Simulation summary

[HSE06-D3(BJ)//r2SCAN+rVV10] (101) surface of α-cristobalite SiO2 with 4.9 Q³ silanols per nm², reaction O-H* + GeCl4 + H2O → O-GeCl3* + HCl + H2O (first ligand exchange), 1.63 nm² cell (remark: not checked against measurements): ΔE_coads, both molecules before reaction, negative if bound = -1.29 eV, net energy change from isolated reactants to isolated products = -0.01 eV, reaction energy ΔE at the best site sampled, with reactants and products at infinite separation = -0.10 eV, reaction energy ΔEr before product desorption, referenced to the separated reactants = -0.70 eV, desorption energy of both products into the gas phase = 0.69 eV